DFT (PBEsol) run on Cs2TcBr4I2 in I4/mmm finished: lowest optical phonon frequency at Γ (imaginary shown as negative) = 32.65 cm-1
MACE-MPA-0 (machine-learned potential) run on CaPtAl in Pbcm finished: lowest optical phonon frequency at Γ (imaginary shown as negative) = 60.99 cm-1